DFT results

| Compound | Case | Theory | Remark | Result |
|---|---|---|---|---|
| amorphous SiO₂ with a surface OH concentration of 4.1 per nm² | reaction O-H* + Si2H6 → O-SiH3* + SiH4 (first ligand exchange), 1.45 nm² cell | ωB97M-V//r2SCAN+rVV10 with a CCSD(T) cluster correction | not checked against measurements; one patch of a glass that a learned potential made | E_ads of the unreacted molecule (negative = bound) -0.56 eV; E_rxn (separated products vs. separated reactants) -1.19 eV; energy of the adsorbed products relative to the separated reactants, before desorption -1.53 eV; energy needed to release the adsorbed product into the gas phase 0.34 eV |
| NH₂/NH-terminated β-Si₃N₄(0001) (6.0 NH₂/nm², 6.0 NH/nm²) | etch step (*N)2(*NH)SiH + HF(g) → (*N)2(*NH)SiF + H2(g) (HF replacing H), 1.50 nm² cell | HSE06-D3(BJ)//r2SCAN+rVV10 with a ωB97M-V cluster correction | not checked against measurements | adsorption energy ΔE_ads of the unreacted species (more negative = more strongly bound) -0.49 eV; energy of reaction for infinitely separated reactants and products -1.53 eV; reaction energy before product desorption (relative to isolated reactants) -1.60 eV; energy required to desorb the volatile reaction product 0.08 eV |